Computed values

Task: estimate the r2SCAN+rVV10 result for SrBi2Se4 [#166].
Answer: bulk modulus 36 GPa

Q: What does HSE06 give for HfP2O6 [Pa-3]?
A: The computed least direct gap is 6.52 eV and the computed band gap with spin-orbit coupling is 6.48 eV.